- Co$_4$Rh$_3$(11-20) surface [R-3m], film thickness 3.9 Å: PBEsol+DMFT largest lasting moment of a d shell in the paramagnet 1.462 μB, largest instantaneous moment of a d shell 1.869 μB, mass enhancement of the quasiparticles 3.174
- GaRhLa [P4/nmm]: PBEsol+DMFT largest lasting moment of a d shell in the paramagnet 0.016 μB, largest instantaneous moment of a d shell 1.208 μB, mass enhancement of the quasiparticles 1.021
- Zn$_2$Ni$_9$Sb [P4/mmm], neutral Sb vacancy (VSb), 48-atom simulation cell: PBEsol+DMFT largest lasting moment of a d shell in the paramagnet 0.278 μB, largest instantaneous moment of a d shell 1.008 μB
- KCoCl3, (10-10) film, about 12 Å thick (on the ordered crystal's own axes), with Na for the outermost K: PBEsol+DMFT largest lasting moment of a d shell in the paramagnet 2.851 μB, largest instantaneous moment of a d shell 2.878 μB
- TiCa$_4$N$_4$ [P-1], P-for-N substitution (PN) (site 2 of 4), 1 in every 16 substituted: PBEsol+DMFT largest lasting moment of a d shell in the paramagnet 0.071 μB, largest instantaneous moment of a d shell 1.423 μB
- Co3GaGe2 [P6/mmm]: PBEsol+DMFT largest lasting moment of a d shell in the paramagnet 0.284 μB, largest instantaneous moment of a d shell 1.392 μB
- MoTi$_3$C$_2$N$_2$ [C2]: PBEsol+DMFT largest lasting moment of a d shell in the paramagnet 0.157 μB, largest instantaneous moment of a d shell 1.725 μB, mass enhancement of the quasiparticles 1.135
- MgNi2AsO6 [R3], neutral Mg interstitial, 40-atom cell: PBEsol+DMFT largest lasting moment of a d shell in the paramagnet 1.779 μB, largest instantaneous moment of a d shell 1.871 μB
- MnCoPtZn [F-43m], neutral Zn vacancy, 32-atom cell: PBEsol+DMFT largest lasting moment of a d shell in the paramagnet 3.805 μB, largest instantaneous moment of a d shell 3.918 μB
- gillardite (H$_6$Cu$_3$NiO$_6$Cl$_2$), neutral Ar at an interstitial site (Ar$_\text{i}$), 36-atom simulation cell: PBEsol+DMFT largest lasting moment of a d shell in the paramagnet 1.878 μB, largest instantaneous moment of a d shell 1.911 μB
- ZnRu$_3$Mn$_3$P$_4$ [P-6m2], As-for-P substitution (AsP) (9-fold site), 1 in every 12 substituted: PBEsol+DMFT largest lasting moment of a d shell in the paramagnet 2.424 μB, largest instantaneous moment of a d shell 2.914 μB
- Fe$_2$LaSi, (11-20) surface slab, film thickness ~8 Å, plane indexed on the ordered lattice: PBEsol+DMFT largest lasting moment of a d shell in the paramagnet 1.084 μB, largest instantaneous moment of a d shell 2.033 μB, mass enhancement of the quasiparticles 2.530